Calculated properties

According to GGA-PBEsol, Cs3Ag2Cl3IBr (I-4m2) (remark: doubtful: the cell and its end members may not have kept one structure) has an alloy formation enthalpy from the I4/mmm parent compounds Cs3Ag2Cl3Br2 and Cs3Ag2Cl3I2 of -2.246 meV/atom.